r2SCAN+rVV10 predicts that tetragonal (P42/nmc) ZrO2 with Ge on 3.12% of the cation sites and Sn on 3.12% of the cation sites (stress-free, one quasi-random Zr30GeSnO64 cell) (remark: not checked against measurements) has a bulk modulus (Voigt–Reuss–Hill average) of 187 GPa and a Hill average of the shear modulus, μH of 67 GPa.

DFT-HSE06 predicts that Pca21 Hf0.5Zr0.5O2 with S replacing 1.56% of the anions (stress-free, one quasi-random Hf16Zr16O63S cell) (remark: not checked against measurements) has a bulk modulus (Voigt–Reuss–Hill average) of 208 GPa and a Hill average of the shear modulus, μH of 110 GPa.

r2SCAN+rVV10 predicts that polar orthorhombic (Pca21) Hf0.25Zr0.75O2 with Ti on 6.25% of the cation sites (stress-free, one quasi-random Zr23Hf7Ti2O64 cell) (remark: not checked against measurements) has a bulk modulus (Voigt–Reuss–Hill average) of 192 GPa and a Hill average of the shear modulus, μH of 107 GPa.

r2SCAN+rVV10 gives tetragonal (P42/nmc) HfO2 with Sc on 12.5% of the cation sites and W on 6.25% of the cation sites (stress-free, one quasi-random Hf26Sc4W2O64 cell) (remark: not checked against measurements; the tetragonal cell is distorted, and is tetragonal only on average; the atoms moved further after the cell was relaxed, which leaves some stress) a bulk modulus (Voigt–Reuss–Hill average) of 217 GPa and a Hill average of the shear modulus, μH of 71 GPa.

DFT-PBEsol gives polar orthorhombic (Pca21) HfO2 with Sc on 6.25% of the cation sites and H on 3.12% of the anion sites (stress-free, one quasi-random Hf30Sc2O62H2 cell) (remark: not checked against measurements) a bulk modulus (Voigt–Reuss–Hill average) of 215 GPa and a Hill average of the shear modulus, μH of 109 GPa.

DFT-HSE06 gives polar orthorhombic (Pca21) HfO2 with Y on 3.12% of the cation sites and P on 3.12% of the cation sites (stress-free, one quasi-random Hf30YPO64 cell) (remark: not checked against measurements) a bulk modulus (Voigt–Reuss–Hill average) of 198 GPa and a Hill average of the shear modulus, μH of 102 GPa.

r2SCAN+rVV10 gives monoclinic (P21/c) HfO2 with Sc on 3.12% of the cation sites and V on 3.12% of the cation sites (stress-free, one quasi-random Hf30ScVO64 cell) (remark: not checked against measurements) a bulk modulus (Voigt–Reuss–Hill average) of 175 GPa and a Hill average of the shear modulus, μH of 96 GPa.

DFT-HSE06 gives polar orthorhombic (Pca21) Hf0.5Zr0.5O2 with Al on 6.25% of the cation sites and P on 6.25% of the cation sites (stress-free, one quasi-random Hf14Zr14Al2P2O64 cell) (remark: not checked against measurements; uncertain, as one strain is very soft) a bulk modulus (Voigt–Reuss–Hill average) of 159 GPa and a Hill average of the shear modulus, μH of 79 GPa.

DFT-PBEsol gives polar orthorhombic (Pca21) Hf0.5Zr0.5O2 with Sr on 6.25% of the cation sites and Ta on 12.5% of the cation sites (stress-free, one quasi-random Hf13Zr13Ta4Sr2O64 cell) (remark: not checked against measurements) a bulk modulus (Voigt–Reuss–Hill average) of 199 GPa and a Hill average of the shear modulus, μH of 94 GPa.

DFT-r2SCAN predicts that polar orthorhombic (Pca21) Hf0.5Zr0.5O2 with La on 9.38% of the cation sites and V on 9.38% of the cation sites (stress-free, one quasi-random Hf13Zr13La3V3O64 cell) (remark: not checked against measurements; the polar phase is strongly distorted; uncertain, as one strain is very soft) has a bulk modulus (Voigt–Reuss–Hill average) of 70 GPa and a Hill average of the shear modulus, μH of 40 GPa.